Calculations on monoclinic Ge3 S3 Se1 Sn3 Te2 (#8) with CAM-B3LYP (remark: doubtful: it includes the strain energy of another functional's geometry) yield an energy of mixing from SnGeSTe and SnGeSSe in the R3m structure of 0.252 meV/atom.